Simulation summary

cubic TiN(100)/cubic Cu3VS4(110) stack / r²SCAN+rVV10 with HSE06 band edges (remark: this method failed a lab check: a barrier's change between two metals on one substrate) / n-type barrier height: 0.557 eV / p-type barrier height: 1.45 eV